First-principles data

According to PBEsol, MnIrCo4 intermetallic in F-43m has a computed electronic band gap of 0.00 eV.